First-principles data

* freestanding (100)-oriented rutile SnO2 (P42/mnm) film 3 cation layers thick, clean surface: r2SCAN+rVV10 (remark: not checked against measurements) in-plane surface stress τ in the direction of the 3.20 Å cell vector (positive in tension) 4.78 N/m, transverse surface stress (90° to the 3.20 Å cell axis, tensile > 0) -0.32 N/m, abs. shear surface stress (along the 3.20 Å cell axis) 0.00 N/m